{"formula": "V2Ga5(110) surface", "sg": "P4/mbm, #127", "xc": "r2SCAN+rVV10", "γ_surf [J m⁻²]": 1.77}